Simulation summary

Crystal & System & Theory & B-O Wiberg bond order (bond to the leaving group) & Intrinsic atomic orbital charge on the central B [e] & Intrinsic atomic orbital charge on the leaving O [e] & B-O Wiberg bond order (forming bond) \\
\hline
transition state in the aqueous cleavage of the B-O bond of [BF3-OSiH3]⁻ (a cluster model of borosilicate glass) by water & 3 further explicit waters, in pure water, direct path with no adduct; at this point: B-O forms and B-O breaks & ωB97M-V/SMD//B3LYP-D4 & 0.11 & 1.13 & -1.03 & 0.18 \\